With r2SCAN+U and HSE06, we obtain for rhombohedral BaCo2(AsO4)2 in R-3, #148 a maximum polar-mode LO frequency ωLO of 909 cm-1.
Calculations on triclinic LiMnO(PO4) in P-1, #2 with r2SCAN+U and HSE06 yield a maximum polar-mode LO frequency ωLO of 1177 cm-1.
With r2SCAN and HSE06, we obtain for monoclinic Cu2ScO4 in C2/c, #15 a maximum polar-mode LO frequency ωLO of 709 cm-1.
Calculations on monoclinic Np(PO4)F in P21/c, #14 with r2SCAN and HSE06 yield a maximum polar-mode LO frequency ωLO of 1195 cm-1.